Calculated properties

[scalar-relativistic Hartree-Fock] isolated neutral Ga–Se diatomic system, lowest electronic state found, relative to the separated-atom limit (remark: not checked against measurements): interatomic potential at 0.25 Å = 10693.1 eV, interatomic potential at 0.3 Å = 7009.5 eV, interatomic potential at 0.35 Å = 4629.2 eV, interatomic potential at 0.4 Å = 3200.3 eV, interatomic potential at 0.45 Å = 2306.3 eV, interatomic potential at 0.5 Å = 1680.0 eV
[scalar-relativistic MP2] isolated neutral Si–Xe diatomic system, lowest electronic state found, relative to the separated-atom limit (remark: not checked against measurements): interatomic potential at 0.45 Å = 1881.7 eV, interatomic potential at 0.5 Å = 1408.5 eV, interatomic potential at 0.6 Å = 847.0 eV, interatomic potential at 0.7 Å = 518.7 eV, interatomic potential at 0.8 Å = 325.3 eV, interatomic potential at 0.9 Å = 213.7 eV
[scalar-relativistic CCSD(T)] an isolated pair of neutral F and Re atoms, lowest electronic state found, relative to the separate atoms (remark: not checked against measurements): interatomic potential at 0.2 Å = 10501.0 eV, interatomic potential at 0.3 Å = 4164.3 eV, interatomic potential at 0.35 Å = 2764.0 eV, interatomic potential at 0.4 Å = 1904.1 eV, interatomic potential at 0.45 Å = 1353.9 eV, interatomic potential at 0.5 Å = 982.7 eV
[scalar-relativistic Hartree-Fock] an isolated pair of neutral Kr and Mo atoms, lowest electronic state found, relative to the separate atoms (remark: not checked against measurements): interatomic potential at 3.5 Å = 0.146 eV
[scalar-relativistic PBE0] isolated neutral Ni–Cs diatomic system, lowest electronic state found, relative to the separated-atom limit (remark: not checked against measurements): interatomic potential at 0.3 Å = 9300.7 eV, interatomic potential at 0.35 Å = 6246.6 eV, interatomic potential at 0.4 Å = 4387.3 eV, interatomic potential at 0.45 Å = 3104.3 eV, interatomic potential at 0.5 Å = 2213.5 eV, interatomic potential at 0.6 Å = 1207.0 eV
[scalar-relativistic r2SCAN] isolated neutral He–Ti diatomic system, lowest electronic state found, relative to the separated-atom limit (remark: not checked against measurements; r2SCAN's free Ti atom has a configuration that isn't the lowest in CCSD(T)): interatomic potential at 1.6 Å = 0.853 eV, interatomic potential at 1.8 Å = 0.365 eV, interatomic potential at 2 Å = 0.193 eV, interatomic potential at 2.2 Å = 0.126 eV, interatomic potential at 2.4 Å = 0.091 eV
[scalar-relativistic MP2] isolated neutral Ti–Ga diatomic system, lowest electronic state found, relative to the separated-atom limit (remark: not checked against measurements): interatomic potential at 1.2 Å = 39.13 eV, interatomic potential at 1.3 Å = 25.28 eV, interatomic potential at 1.4 Å = 16.43 eV, interatomic potential at 1.5 Å = 10.68 eV, interatomic potential at 1.6 Å = 6.621 eV, interatomic potential at 1.8 Å = 1.998 eV
[scalar-relativistic CCSD(T)] isolated neutral H–La diatomic system, lowest electronic state found, relative to the separated-atom limit (remark: not checked against measurements): interatomic potential at 0.05 Å = 10549.4 eV, interatomic potential at 0.07 Å = 6580.0 eV, interatomic potential at 0.15 Å = 1947.9 eV, interatomic potential at 0.2 Å = 1165.8 eV, interatomic potential at 0.25 Å = 748.0 eV, interatomic potential at 0.3 Å = 501.1 eV